Computed values

cubic InP (F-43m, #216), Au replacing In (AuIn), charge +1, spin 3/2, about Td symmetry, nucleus: P with 4 In at 2.56 Å, 10.54 Å from the atom with the most spin, mean of 12 alike by HSE06 (remark: the ground state is unsure; the isotropic part lacks core polarization) → weakest principal phosphorus-31 hyperfine coupling 0.95 MHz, intermediate-magnitude principal value of the ³¹P hyperfine tensor 1.34 MHz, strongest principal phosphorus-31 hyperfine coupling 3.85 MHz